Computed values

Calculations on the reaction SiI2OC(CH3)(CHC(CH3)(O))* → SiIOC(CH3)(CHC(CH3)(O))* + I* on Si-terminated MnP-type RhSi(011) (axes b < a < c) with rev-vdW-DF2 (remark: not checked against measurements) yield an energy change of the surface reaction, each species adsorbed on its own of -0.51 eV.